Relaxed structures from a DFT study of N on Si's site near the interface of pseudomorphic Si0.75Ge0.25 on Si(001)

They can include metastable forms and reference structures, such as a clean host or a free molecule. Learned potentials proposed many of the starting structures, and made any amorphous part.

A periodic cell (Ge30NSi209, charge +1), relaxed in r2SCAN:
240
Lattice="12.174 0 0 0 12.174 0 0 0 32.9198" pbc="T T T"
Si 7.912 0.602 0.692
Si 11.562 1.857 0.698
Si 3.036 3.037 0.715
Si 6.679 4.29 0.693
Ge 10.343 5.478 0.717
Si 1.829 6.689 0.712
Si 5.469 7.93 0.709
Ge 9.119 9.138 0.717
Ge 0.627 10.313 0.695
Si 4.268 11.569 0.718
Ge 0.011 0.03 2.095
Si 3.658 1.222 2.087
Ge 7.308 2.448 2.089
Si 10.967 3.638 2.112
Si 2.404 4.857 2.069
Si 6.104 6.114 2.061
Si 9.748 7.313 2.124
Si 1.229 8.486 2.113
Si 4.857 9.745 2.093
Si 8.471 10.983 2.094
Ge 4.246 5.507 3.446
Si 7.907 6.718 3.446
Si 1.861 0.62 3.476
Si 5.467 1.808 3.471
Si 9.159 3.039 3.486
Si 0.598 4.285 3.47
Si 11.577 7.904 3.482
Si 3.038 9.146 3.473
Si 6.669 10.363 3.471
Ge 10.303 11.577 3.505
Si 7.291 8.526 4.802
Si 10.969 9.72 4.838
Si 2.465 10.985 4.835
Si 6.088 0.017 4.853
Si 9.717 1.254 4.904
Ge 1.208 2.446 4.88
Ge 4.866 3.639 4.887
Ge 8.527 4.888 4.865
Si 12.17 6.09 4.869
Si 3.609 7.33 4.85
Si 7.885 0.659 6.242
Si 1.817 6.699 6.233
Ge 5.475 7.896 6.22
Ge 9.129 9.095 6.214
Ge 0.615 10.382 6.231
Si 4.26 11.628 6.213
Si 11.53 1.842 6.281
Si 3.028 3.063 6.297
Si 6.701 4.268 6.277
Si 10.37 5.484 6.268
Si 3.657 1.239 7.634
Si 7.301 2.462 7.644
Si 2.424 4.897 7.634
Si 6.074 6.067 7.645
Si 9.706 7.27 7.641
Si 1.202 8.515 7.592
Ge 4.88 9.8 7.614
Ge 8.532 10.99 7.629
Si 12.17 0.043 7.652
Si 10.951 3.669 7.651
Si 1.831 0.646 9
Si 5.475 1.867 9.005
Si 9.122 3.068 9.022
Si 0.606 4.29 9.01
Si 4.253 5.459 9.007
Si 7.885 6.679 9.01
Ge 11.546 7.939 9.013
Ge 2.999 9.162 9.008
Si 6.706 10.371 9.023
Si 10.37 11.596 9.033
Ge 6.116 0.036 10.405
Si 9.721 1.237 10.374
Si 1.25 2.476 10.361
Si 4.857 3.658 10.402
Si 8.49 4.888 10.394
Si 0.019 6.101 10.394
Ge 3.654 7.292 10.418
Ge 7.287 8.532 10.427
Si 10.944 9.784 10.423
Si 2.371 11.002 10.385
Ge 11.579 1.834 11.734
Si 7.957 0.644 11.811
Si 3.032 3.059 11.78
Si 6.678 4.283 11.767
Ge 10.33 5.575 11.782
Si 1.805 6.694 11.793
Si 5.452 7.915 11.848
Si 9.133 9.188 11.804
Si 0.598 10.368 11.782
Ge 4.21 11.59 11.783
Si 7.302 2.471 13.133
Si 2.449 4.888 13.147
Si 1.238 8.541 13.128
Si 12.161 0.003 13.151
Si 3.586 1.234 13.175
Ge 10.945 3.687 13.174
Si 6.099 6.094 13.172
Si 9.734 7.419 13.216
Si 8.53 10.985 13.189
Ge 4.809 9.754 13.268
Si 1.781 0.572 14.543
Ge 5.455 1.835 14.53
Si 9.075 3.099 14.527
Si 0.64 4.291 14.505
Si 4.266 5.498 14.526
Si 7.92 6.736 14.54
Si 10.373 11.581 14.546
Ge 11.613 8.071 14.614
Si 6.717 10.375 14.569
Si 2.903 9.161 14.659
Ge 9.662 1.241 15.892
Ge 1.197 2.447 15.895
Si 4.863 3.693 15.918
Si 8.512 4.907 15.903
Ge 0.017 6.097 15.919
Si 3.7 7.329 15.905
Si 7.41 8.573 15.912
Si 5.98 12.134 15.929
Si 11.223 9.987 16.078
Si 2.07 10.946 16.065
N 0.485 10.703 17.021
Si 7.82 0.577 17.289
Si 11.539 1.786 17.274
Si 3.06 3.043 17.276
Si 6.697 4.274 17.27
Si 10.342 5.446 17.284
Si 1.902 6.663 17.267
Si 5.547 7.941 17.26
Si 9.28 9.19 17.285
Si 4.093 11.522 17.275
Si 0.063 11.957 18.33
Si 3.66 1.211 18.639
Si 7.293 2.434 18.629
Si 10.953 3.614 18.642
Si 6.101 6.098 18.629
Si 9.749 7.292 18.62
Si 4.872 9.74 18.618
Si 8.506 10.943 18.64
Si 2.455 4.836 18.681
Si 1.318 8.265 18.832
Si 1.793 0.503 19.868
Si 10.427 11.494 19.873
Si 5.484 1.814 19.997
Si 9.129 3.014 19.99
Si 0.605 4.222 19.993
Si 4.289 5.464 20.002
Si 7.924 6.692 19.993
Si 11.537 7.88 20.023
Si 3.094 9.137 20.03
Si 6.688 10.336 19.997
Si 9.799 1.16 21.282
Si 1.197 2.343 21.288
Si 8.525 4.85 21.346
Si 4.879 3.629 21.362
Si 0.026 6.033 21.376
Si 3.658 7.255 21.381
Si 7.305 8.51 21.355
Si 10.963 9.733 21.351
Si 2.433 10.956 21.355
Si 6.098 12.162 21.354
Si 7.958 0.575 22.673
Si 11.569 1.796 22.695
Si 3.025 2.994 22.67
Si 6.705 4.244 22.717
Si 10.34 5.463 22.717
Si 1.829 6.675 22.736
Si 5.488 7.905 22.726
Si 9.132 9.122 22.713
Si 0.613 10.332 22.715
Si 4.268 11.561 22.712
Si 7.335 2.404 24.05
Si 3.655 1.205 24.073
Si 10.968 3.627 24.063
Si 2.431 4.82 24.062
Si 6.088 6.064 24.079
Si 9.741 7.294 24.075
Si 1.217 8.51 24.085
Si 4.869 9.732 24.077
Si 8.531 10.946 24.076
Si 0.004 12.159 24.078
Si 1.829 0.599 25.437
Si 5.496 1.81 25.416
Si 9.139 3.029 25.43
Si 0.608 4.243 25.436
Si 4.258 5.45 25.426
Si 7.915 6.685 25.438
Si 11.563 7.902 25.442
Si 3.046 9.12 25.44
Si 6.699 10.34 25.434
Si 10.353 11.555 25.442
Si 9.747 1.21 26.804
Si 1.221 2.423 26.804
Si 4.883 3.631 26.79
Si 8.524 4.853 26.796
Si 0 6.073 26.8
Si 3.65 7.284 26.789
Si 7.307 8.513 26.797
Si 10.959 9.73 26.806
Si 2.437 10.949 26.802
Si 6.088 12.165 26.796
Si 7.911 0.604 28.16
Si 11.569 1.822 28.17
Si 3.053 3.035 28.157
Si 6.697 4.249 28.161
Si 10.346 5.466 28.161
Si 1.827 6.688 28.16
Si 5.477 7.899 28.151
Si 9.129 9.126 28.165
Si 0.612 10.342 28.164
Si 4.262 11.561 28.163
Si 3.654 1.215 29.53
Si 7.301 2.426 29.529
Si 10.958 3.648 29.535
Si 2.442 4.864 29.52
Si 6.082 6.077 29.52
Si 9.735 7.295 29.521
Si 1.223 8.517 29.525
Si 4.872 9.727 29.514
Si 8.522 10.956 29.527
Si 0.006 12.169 29.528
Si 1.829 0.608 30.894
Si 5.475 1.826 30.9
Si 9.125 3.037 30.892
Si 0.619 4.262 30.889
Si 4.258 5.478 30.895
Si 7.903 6.694 30.881
Si 11.563 7.905 30.876
Si 3.054 9.124 30.886
Si 6.69 10.347 30.884
Si 10.35 11.571 30.886
Si 8.495 4.866 32.24
Si 0.02 6.096 32.246
Si 7.276 8.515 32.242
Si 10.953 9.734 32.223
Si 2.473 10.959 32.242
Si 9.742 1.217 32.262
Si 1.22 2.437 32.257
Si 4.857 3.654 32.265
Si 3.651 7.304 32.266
Si 6.086 12.17 32.258

A periodic cell (Ge30NSi209, charge +1), relaxed in r2SCAN:
240
Lattice="12.174 0 0 0 12.174 0 0 0 32.9198" pbc="T T T"
Si 7.91 0.597 0.69
Si 11.559 1.853 0.696
Si 3.034 3.032 0.714
Si 6.677 4.286 0.692
Ge 10.341 5.473 0.717
Si 1.827 6.684 0.712
Si 5.467 7.925 0.709
Ge 9.118 9.134 0.715
Ge 0.625 10.308 0.694
Si 4.266 11.565 0.718
Ge 0.015 0.026 2.092
Si 3.66 1.217 2.087
Ge 7.31 2.444 2.087
Si 10.969 3.633 2.112
Si 2.408 4.851 2.068
Si 6.106 6.109 2.06
Si 9.751 7.309 2.122
Si 1.232 8.481 2.112
Si 4.859 9.74 2.093
Si 8.474 10.978 2.092
Ge 4.251 5.498 3.446
Si 7.913 6.711 3.444
Si 1.866 0.611 3.476
Si 5.472 1.801 3.47
Si 9.163 3.031 3.484
Si 0.606 4.274 3.469
Si 11.583 7.894 3.481
Si 3.043 9.137 3.474
Si 6.674 10.357 3.47
Ge 10.309 11.57 3.502
Si 7.301 8.519 4.799
Si 10.98 9.712 4.834
Si 2.474 10.976 4.835
Si 6.098 0.01 4.852
Si 9.728 1.247 4.902
Ge 1.219 2.437 4.882
Ge 4.876 3.63 4.888
Ge 8.537 4.881 4.863
Si 0.008 6.079 4.865
Si 3.618 7.32 4.851
Si 7.899 0.65 6.24
Si 1.828 6.683 6.234
Ge 5.487 7.887 6.216
Ge 9.144 9.084 6.209
Ge 0.626 10.37 6.231
Si 4.272 11.618 6.214
Si 11.541 1.83 6.282
Si 3.042 3.05 6.301
Si 6.714 4.26 6.277
Si 10.386 5.467 6.264
Si 3.677 1.226 7.64
Si 7.324 2.454 7.643
Si 2.435 4.88 7.638
Si 6.091 6.06 7.644
Si 9.731 7.257 7.63
Si 1.218 8.501 7.591
Ge 4.897 9.789 7.613
Ge 8.555 10.979 7.621
Si 0.01 0.031 7.651
Si 10.966 3.655 7.655
Si 1.845 0.634 8.999
Si 5.504 1.855 9.006
Si 9.141 3.051 9.032
Si 0.619 4.27 9.019
Si 4.269 5.45 9.002
Si 7.918 6.659 8.995
Ge 11.567 7.92 9.013
Ge 3.018 9.144 9.006
Si 6.731 10.355 9.015
Si 10.387 11.581 9.036
Ge 6.173 0.027 10.402
Si 9.746 1.216 10.387
Si 1.262 2.453 10.373
Si 4.887 3.651 10.395
Si 8.514 4.876 10.396
Si 0.034 6.084 10.401
Ge 3.665 7.274 10.423
Ge 7.34 8.517 10.403
Si 10.968 9.767 10.421
Si 2.391 10.987 10.377
Ge 4.244 11.589 11.749
Si 8.004 0.613 11.848
Ge 11.598 1.803 11.764
Si 3.055 3.068 11.764
Si 6.703 4.269 11.768
Ge 10.349 5.555 11.794
Si 1.815 6.675 11.809
Si 5.511 7.869 11.803
Si 9.167 9.167 11.81
Si 0.624 10.348 11.78
Si 3.664 1.249 13.134
Si 7.345 2.464 13.134
Si 1.24 8.531 13.137
Ge 10.965 3.667 13.188
Si 2.458 4.867 13.166
Si 6.115 6.072 13.18
Si 9.751 7.4 13.227
Ge 4.939 9.749 13.167
Si 8.625 10.952 13.235
Si 0.019 12.131 13.177
Si 1.835 0.614 14.498
Ge 5.494 1.854 14.532
Si 9.103 3.08 14.549
Si 0.653 4.253 14.531
Si 4.272 5.489 14.539
Si 7.931 6.712 14.549
Si 3.05 9.076 14.529
Ge 11.619 8.033 14.646
Si 6.772 10.358 14.568
Si 10.467 11.519 14.658
Si 2.683 11.018 15.724
Ge 9.712 1.222 15.91
Ge 1.226 2.417 15.934
Si 4.87 3.694 15.931
Si 8.519 4.886 15.922
Ge 0.023 6.06 15.935
Si 3.673 7.305 15.927
Si 7.356 8.531 15.921
Si 6.109 12.167 15.897
Si 11.172 9.835 16.246
Si 7.883 0.581 17.322
Si 11.588 1.667 17.308
Si 3.051 3.116 17.302
Si 6.696 4.276 17.285
Si 10.344 5.407 17.305
Si 1.803 6.853 17.295
Si 5.504 7.936 17.273
Si 9.177 9.116 17.316
Si 4.279 11.592 17.303
N 0.275 10.244 17.535
Si 1.008 8.81 18.486
Si 12.169 11.819 18.495
Si 3.626 1.253 18.64
Si 7.282 2.432 18.645
Si 2.396 4.966 18.647
Si 6.07 6.097 18.643
Si 4.842 9.739 18.641
Si 10.967 3.548 18.65
Si 9.722 7.253 18.66
Si 8.485 10.917 18.67
Si 1.772 0.503 19.899
Si 2.925 9.198 19.904
Si 5.457 1.827 20.009
Si 9.116 3.017 20.004
Si 0.592 4.253 19.988
Si 4.237 5.497 20
Si 7.887 6.684 20.014
Si 11.544 7.933 19.972
Si 6.655 10.337 20.021
Si 10.341 11.514 19.983
Si 9.74 1.188 21.342
Si 1.18 2.373 21.283
Si 12.161 6.093 21.332
Si 3.57 7.344 21.293
Si 6.066 -0.001 21.37
Si 4.841 3.657 21.355
Si 8.502 4.852 21.359
Si 7.271 8.51 21.371
Si 10.916 9.714 21.377
Si 2.421 10.961 21.365
Si 7.908 0.591 22.712
Si 11.553 1.815 22.701
Si 3.004 3.003 22.676
Si 6.672 4.251 22.717
Si 10.331 5.485 22.702
Si 1.799 6.694 22.703
Si 5.412 7.923 22.686
Si 9.093 9.118 22.738
Si 0.583 10.34 22.714
Si 4.243 11.564 22.728
Si 2.406 4.846 24.043
Si 3.631 1.215 24.078
Si 7.293 2.423 24.07
Si 10.946 3.652 24.059
Si 6.043 6.09 24.053
Si 9.714 7.292 24.084
Si 1.194 8.515 24.077
Si 4.846 9.734 24.081
Si 8.501 10.95 24.092
Si 12.157 12.169 24.076
Si 1.807 0.605 25.44
Si 5.464 1.818 25.433
Si 9.119 3.04 25.427
Si 0.591 4.258 25.429
Si 4.231 5.458 25.418
Si 7.877 6.69 25.428
Si 11.543 7.908 25.441
Si 3.02 9.124 25.439
Si 6.672 10.34 25.445
Si 10.332 11.564 25.444
Si 9.726 1.22 26.802
Si 1.203 2.436 26.799
Si 4.856 3.645 26.792
Si 8.498 4.863 26.79
Si 12.158 6.082 26.799
Si 3.632 7.29 26.787
Si 7.288 8.513 26.8
Si 10.943 9.736 26.804
Si 2.419 10.953 26.802
Si 6.067 12.168 26.802
Si 7.896 0.606 28.16
Si 11.554 1.829 28.166
Si 3.033 3.041 28.159
Si 6.678 4.252 28.16
Si 10.327 5.471 28.155
Si 1.813 6.692 28.16
Si 5.46 7.899 28.152
Si 9.115 9.127 28.163
Si 0.597 10.345 28.164
Si 4.243 11.562 28.167
Si 12.168 0.001 29.524
Si 3.641 1.218 29.529
Si 7.288 2.428 29.528
Si 10.943 3.653 29.531
Si 2.428 4.869 29.523
Si 6.07 6.079 29.522
Si 9.724 7.297 29.52
Si 1.212 8.52 29.525
Si 4.86 9.728 29.515
Si 8.511 10.957 29.525
Si 1.819 0.608 30.893
Si 5.465 1.824 30.899
Si 9.115 3.037 30.89
Si 0.606 4.263 30.887
Si 4.248 5.477 30.896
Si 7.895 6.693 30.88
Si 11.555 7.904 30.876
Si 3.045 9.122 30.887
Si 6.681 10.345 30.883
Si 10.342 11.571 30.883
Si 8.491 4.865 32.239
Si 0.015 6.096 32.246
Si 7.271 8.514 32.241
Si 10.949 9.734 32.221
Si 2.468 10.959 32.241
Si 9.737 1.217 32.26
Si 1.214 2.437 32.255
Si 4.852 3.652 32.264
Si 3.646 7.303 32.267
Si 6.08 12.168 32.257

A periodic cell (Ge30NSi209, net moment 1 μB), relaxed in r2SCAN:
240
Lattice="12.174 0 0 0 12.174 0 0 0 32.9198" pbc="T T T"
Si 7.914 0.597 0.693
Si 11.564 1.852 0.699
Si 3.038 3.032 0.717
Si 6.681 4.285 0.694
Ge 10.345 5.473 0.718
Si 1.83 6.684 0.713
Si 5.47 7.925 0.711
Ge 9.121 9.133 0.718
Ge 0.629 10.308 0.696
Si 4.27 11.564 0.719
Ge 0.013 0.026 2.096
Si 3.659 1.217 2.089
Ge 7.309 2.444 2.09
Si 10.967 3.633 2.114
Si 2.405 4.852 2.071
Si 6.105 6.109 2.062
Si 9.749 7.309 2.126
Si 1.23 8.481 2.115
Si 4.858 9.741 2.095
Si 8.473 10.978 2.095
Ge 4.246 5.504 3.449
Si 7.908 6.716 3.447
Si 1.862 0.617 3.478
Si 5.468 1.805 3.473
Si 9.159 3.036 3.488
Si 0.598 4.283 3.472
Si 11.577 7.902 3.485
Si 3.039 9.143 3.475
Si 6.67 10.361 3.473
Ge 10.304 11.575 3.507
Si 7.292 8.524 4.804
Si 10.969 9.718 4.842
Si 2.465 10.983 4.838
Si 6.088 0.015 4.855
Si 9.717 1.252 4.907
Ge 1.207 2.444 4.882
Ge 4.866 3.636 4.889
Ge 8.527 4.886 4.867
Si 12.17 6.088 4.871
Si 3.61 7.329 4.853
Si 7.884 0.658 6.246
Si 1.816 6.7 6.236
Ge 5.475 7.897 6.222
Ge 9.128 9.095 6.218
Ge 0.615 10.382 6.235
Si 4.26 11.628 6.217
Si 11.529 1.842 6.285
Si 3.026 3.064 6.299
Si 6.7 4.268 6.28
Si 10.369 5.485 6.271
Si 3.654 1.24 7.636
Si 7.299 2.462 7.647
Si 2.423 4.898 7.637
Si 6.074 6.069 7.647
Si 9.705 7.27 7.646
Si 1.201 8.516 7.598
Ge 4.879 9.8 7.619
Ge 8.531 10.989 7.633
Si 12.169 0.044 7.656
Si 10.95 3.67 7.654
Si 1.829 0.649 9.004
Si 5.471 1.87 9.006
Si 9.119 3.072 9.025
Si 0.605 4.294 9.013
Si 4.252 5.465 9.009
Si 7.883 6.681 9.015
Ge 11.545 7.94 9.019
Ge 2.998 9.165 9.014
Si 6.704 10.372 9.028
Si 10.368 11.598 9.038
Ge 6.109 0.04 10.407
Si 9.718 1.241 10.377
Si 1.248 2.481 10.364
Si 4.857 3.665 10.403
Si 8.49 4.891 10.401
Si 0.017 6.103 10.401
Ge 3.652 7.294 10.425
Ge 7.284 8.533 10.434
Si 10.942 9.787 10.429
Si 2.369 11.005 10.392
Ge 11.576 1.842 11.736
Si 7.948 0.651 11.809
Si 3.032 3.07 11.78
Si 6.675 4.289 11.773
Ge 10.329 5.58 11.792
Si 1.803 6.699 11.802
Si 9.131 9.191 11.81
Si 0.595 10.371 11.788
Ge 4.207 11.592 11.791
Si 5.448 7.919 11.858
Si 7.299 2.476 13.138
Si 1.234 8.546 13.138
Si 12.157 0.012 13.15
Si 3.587 1.248 13.171
Ge 10.947 3.692 13.185
Si 2.448 4.894 13.155
Si 6.095 6.098 13.183
Si 9.736 7.426 13.228
Si 8.516 10.993 13.184
Ge 4.8 9.755 13.281
Si 1.782 0.593 14.534
Ge 5.453 1.839 14.537
Si 9.071 3.108 14.532
Si 0.64 4.307 14.518
Si 4.261 5.506 14.54
Si 7.919 6.742 14.547
Si 10.354 11.596 14.531
Ge 11.612 8.082 14.63
Si 6.713 10.377 14.576
Si 2.894 9.167 14.675
Ge 9.657 1.249 15.894
Ge 1.199 2.458 15.9
Si 4.859 3.694 15.927
Si 8.514 4.915 15.912
Ge 0.039 6.114 15.94
Si 3.679 7.327 15.926
Si 7.409 8.576 15.924
Si 5.971 12.133 15.937
Si 11.213 10.024 16.062
Si 2.054 10.974 16.052
N 0.444 10.82 16.936
Si 7.817 0.576 17.293
Si 11.531 1.813 17.276
Si 3.066 3.027 17.292
Si 6.697 4.276 17.275
Si 10.345 5.466 17.287
Si 1.904 6.664 17.32
Si 5.541 7.939 17.267
Si 9.288 9.197 17.286
Si 4.084 11.504 17.279
Si 0.055 11.984 18.308
Si 3.663 1.193 18.638
Si 7.293 2.433 18.632
Si 10.954 3.634 18.646
Si 6.099 6.096 18.638
Si 9.768 7.309 18.636
Si 4.854 9.726 18.634
Si 8.506 10.942 18.644
Si 2.46 4.829 18.668
Si 1.285 8.376 18.755
Si 1.789 0.49 19.865
Si 10.437 11.49 19.866
Si 5.485 1.806 20
Si 9.133 3.014 19.991
Si 0.613 4.223 19.998
Si 4.285 5.459 20.009
Si 7.933 6.69 19.991
Si 11.581 7.857 20.024
Si 3.08 9.088 20.036
Si 6.685 10.326 19.995
Si 9.805 1.153 21.279
Si 1.199 2.337 21.282
Si 8.531 4.847 21.35
Si 10.973 9.712 21.333
Si 2.442 10.932 21.338
Si 4.88 3.625 21.361
Si 0.011 6.033 21.381
Si 3.675 7.263 21.389
Si 7.306 8.502 21.359
Si 6.101 12.153 21.355
Si 7.964 0.564 22.671
Si 11.575 1.785 22.695
Si 3.028 2.982 22.669
Si 6.71 4.233 22.716
Si 10.35 5.44 22.727
Si 1.835 6.662 22.729
Si 5.5 7.881 22.737
Si 9.144 9.113 22.704
Si 0.618 10.322 22.705
Si 4.266 11.547 22.706
Si 7.341 2.394 24.049
Si 3.659 1.192 24.069
Si 10.965 3.609 24.072
Si 2.433 4.813 24.057
Si 6.104 6.052 24.089
Si 9.748 7.282 24.071
Si 1.223 8.498 24.076
Si 4.875 9.719 24.073
Si 8.537 10.932 24.073
Si 0.009 12.145 24.071
Si 1.833 0.588 25.434
Si 5.5 1.799 25.414
Si 9.142 3.01 25.438
Si 0.613 4.23 25.435
Si 4.262 5.438 25.424
Si 7.928 6.672 25.444
Si 11.57 7.892 25.438
Si 3.049 9.111 25.435
Si 6.703 10.33 25.432
Si 10.358 11.544 25.44
Si 9.748 1.193 26.808
Si 1.225 2.412 26.803
Si 4.886 3.622 26.788
Si 8.534 4.842 26.8
Si 0.005 6.063 26.797
Si 3.654 7.274 26.785
Si 7.312 8.503 26.796
Si 10.963 9.719 26.803
Si 2.441 10.938 26.799
Si 6.093 12.155 26.795
Si 5.48 7.89 28.149
Si 7.914 0.592 28.164
Si 11.574 1.812 28.169
Si 3.057 3.025 28.157
Si 6.701 4.24 28.16
Si 10.354 5.455 28.164
Si 1.832 6.679 28.157
Si 9.133 9.117 28.164
Si 0.616 10.333 28.163
Si 4.265 11.552 28.161
Si 3.658 1.205 29.529
Si 7.304 2.418 29.529
Si 10.963 3.638 29.537
Si 2.445 4.856 29.519
Si 6.085 6.069 29.52
Si 9.738 7.286 29.52
Si 1.226 8.508 29.523
Si 4.875 9.718 29.513
Si 8.524 10.945 29.53
Si 0.01 12.16 29.528
Si 1.832 0.6 30.894
Si 5.478 1.818 30.9
Si 9.128 3.03 30.892
Si 0.623 4.255 30.89
Si 4.26 5.471 30.894
Si 7.905 6.686 30.881
Si 11.566 7.898 30.876
Si 3.056 9.116 30.886
Si 6.691 10.338 30.885
Si 10.353 11.563 30.886
Si 8.498 4.859 32.24
Si 0.022 6.089 32.246
Si 7.277 8.507 32.243
Si 10.955 9.727 32.223
Si 2.475 10.952 32.242
Si 9.745 1.211 32.263
Si 1.223 2.43 32.258
Si 4.859 3.647 32.265
Si 3.653 7.297 32.267
Si 6.088 12.163 32.259
